Calculated properties

## (001)-oriented tetragonal Ga1 Sb1 Ti1 surface (space group P4/nmm)
r2SCAN results
γ_surf: 0.51 J/m^2

## (110)-oriented orthorhombic Gd3 N2 O4 Ta1 surface (space group Cmc21)
r2SCAN results
γ_surf: 0.98 J/m^2

## (310)-oriented Th3P4-type Pa3As4 surface
r2SCAN results
γ_surf: 1.22 J/m^2

## (110)-oriented cubic Pb1 Se4 Sr3 surface (space group Pm-3m)
r2SCAN+rVV10 results
γ_surf: 0.67 J/m^2

## (10-1)-oriented monoclinic Cr2 Ge1 O5 surface (space group C2/c)
r2SCAN results
remark: may be polar
γ_surf: 1.58 J/m^2

## (10-11)-oriented rhombohedral C5 Ti1 W4 surface (space group R-3m)
r2SCAN results
γ_surf: 3.73 J/m^2

## (110)-oriented monoclinic Cu1 F32 Pa4 Tl11 surface (space group Pm)
r2SCAN results
γ_surf: 0.16 J/m^2

## (1-10)-oriented triclinic Ba5 Mn5 O48 S12 Tl2 surface (space group P1)
r2SCAN+U results
remark: perhaps lowered by a distortion
γ_surf: 0.53 J/m^2

## (02-21)-oriented rhombohedral Cs6 I4 Pd1 surface (space group R-3c)
r2SCAN+rVV10 results
γ_surf: 0.22 J/m^2

## (100)-oriented monoclinic Cu3 Ni1 Sr3 surface (space group C2/m), no spin
r2SCAN results
γ_surf: 0.34 J/m^2

## (110)-oriented orthorhombic Al3 In3 S8 Si1 surface (space group P222)
r2SCAN+rVV10 results
remark: may be polar
γ_surf: 0.56 J/m^2

## (103)-oriented tetragonal Al2 As4 Ge1 Zn1 surface (space group I-42m)
r2SCAN results
γ_surf: 0.87 J/m^2